- diamond cubic Si, nitrogen at an interstitial site, charge 0, Cs symmetry, local vibrational mode: the highest of 4: r²SCAN harmonic wavenumber 888 cm-1, harmonic wavenumber (64-site cell, one k-point) 901 cm-1, harmonic wavenumber (¹⁵N in place of ¹⁴N at the defect's N) 865 cm-1, harmonic wavenumber (³⁰Si in place of ²⁸Si at a Si 1.73 Å from the defect's N) 884 cm-1
- a-SiO2 surface at a coverage of 4.1 OH/nm², band of the Si-O stretch of OH bonded to Si (mixed with the motion of the slab's own bonds; one mode per cell) at the reacting site after the step O-H* + SiMe3Cl → O-SiMe2Cl* + CH4, 1.5 nm² per periodic cell: PBEsol (remark: such values missed their lab check in r2SCAN+rVV10; one small patch, and a learned potential made the glass; the product may have lower forms; less sure, as it couples to atoms that were held) harmonic wavenumber 903 cm-1